DFT results

FeAl5 [I4/mcm] by r2SCAN → nearest neighbours (Fe–Al) 2.38 Å
C15H18ClNO [P-1] by HSE06 → calculated least direct gap 4.89 eV, calculated band gap with spin-orbit coupling 4.87 eV